According to MACE-MPA-0 (machine-learned potential), orthorhombic IrNiPd4 [Amm2, no. 38] ((001) in-plane biaxial strain of +1.5%) has an E_strained − E_unstrained of 5.364 meV/atom and a mean in-plane normal stress in the tension-positive convention of 3.863 GPa.
According to PET-OMat-S+D3(BJ) (machine-learned potential), triclinic AgLiIn2Te4 [P1, no. 1] has a B0 of 31 GPa.